Calculated properties

When hexagonal Cs3Mo2O7Br [#194] is calculated with r2SCAN meta-GGA, the formation energy is -2.23 eV/atom. When orthorhombic SrVOF5 [#57] is calculated with r2SCAN meta-GGA, the formation energy is -3.43 eV/atom. When tetragonal Sc12ZnIn3 [#123] is calculated with r2SCAN meta-GGA, the formation energy is -0.30 eV/atom. When orthorhombic K4OBrCl [#63] is calculated with r²SCAN+rVV10, the formation energy is -1.72 eV/atom. When rhombohedral YRhH6 [#166] is calculated with r2SCAN meta-GGA, the formation energy is -0.46 eV/atom. We ran r²SCAN+rVV10 on C10H8AgN3O2 [P2/c] and found that its formation energy is -0.01 eV/atom. We ran r2SCAN meta-GGA on tetragonal BaSc2As2O [#123] and found that its formation energy is -2.12 eV/atom. We ran r2SCAN meta-GGA on orthorhombic Ca6Rh2Pt [#71] and found that its formation energy is -0.44 eV/atom. We ran r2SCAN meta-GGA on rhombohedral Ti8C5O3 [#166] and found that its formation energy is -1.73 eV/atom. We ran r²SCAN+U on rhombohedral CaCr4O8 [#166] and found that its formation energy is -2.35 eV/atom. We ran r2SCAN meta-GGA on cubic MnRuBe4 [#216] and found that its formation energy is -0.40 eV/atom. When orthorhombic TlPdPu2S4 [#63] is calculated with r2SCAN meta-GGA, the formation energy is -1.48 eV/atom. When rhombohedral Cs2Pa3NpO12 [#166] is calculated with r2SCAN meta-GGA, the formation energy is -3.27 eV/atom. We ran r²SCAN+rVV10 on K3BiCl6 [P21/c] and found that its formation energy is -1.91 eV/atom. When triclinic C8H9N3O2 [#2] is calculated with r²SCAN+rVV10, the formation energy is -0.17 eV/atom. When monoclinic K2Y4Cu4Se9 [#12] is calculated with r2SCAN meta-GGA, the formation energy is -1.51 eV/atom. We ran r²SCAN+rVV10 on monoclinic Na2LaScTe4 [#10] and found that its formation energy is -1.50 eV/atom. We ran r2SCAN meta-GGA on cubic LiMoOsAl [#216] and found that its formation energy is -0.34 eV/atom. When monoclinic Sr2Au6ZnGe [#12] is calculated with r2SCAN meta-GGA, the formation energy is -0.48 eV/atom. We ran r²SCAN+rVV10 on trigonal NaLiTeCl6 [#163] and found that its formation energy is -1.39 eV/atom. When triclinic NaCuCoF5 [#2] is calculated with r²SCAN+U, the formation energy is -2.30 eV/atom. When triclinic C16H10BrNO2 [#2] is calculated with r²SCAN+rVV10, the formation energy is -0.08 eV/atom. When rhombohedral CsAgPb2Br6 [#146] is calculated with r²SCAN+rVV10, the formation energy is -1.08 eV/atom. When tetragonal Ca4SiAs [#123] is calculated with r2SCAN meta-GGA, the formation energy is -0.84 eV/atom. When triclinic La4CuMn3O12 [#2] is calculated with r²SCAN+U, the formation energy is -2.87 eV/atom. We ran r2SCAN meta-GGA on Ag3Cd4 [Immm] and found that its formation energy is -0.05 eV/atom. When TlAgUS3 [Cmcm] is calculated with r²SCAN+rVV10, the formation energy is -1.08 eV/atom. We ran r2SCAN meta-GGA on tetragonal MgMn2Au9 [#123] and found that its formation energy is -0.26 eV/atom. When monoclinic C3H2CuN7 [#14] is calculated with r²SCAN+rVV10, the formation energy is 0.14 eV/atom. When NaAgCdF4 [Imma] is calculated with r2SCAN meta-GGA, the formation energy is -2.19 eV/atom. When SrPb2USe6 [R3] is calculated with r²SCAN+rVV10, the formation energy is -1.10 eV/atom. We ran r2SCAN meta-GGA on rhombohedral Ba2Mg16Zn [#160] and found that its formation energy is -0.06 eV/atom.